| crystal | symmetry | case | theory | shortest Ar–O separation, defect charge 0 [angstrom] |
|---|---|---|---|---|
| alpha-quartz GeO2 | P3121 | interstitial Ar | r²SCAN | 2.54 |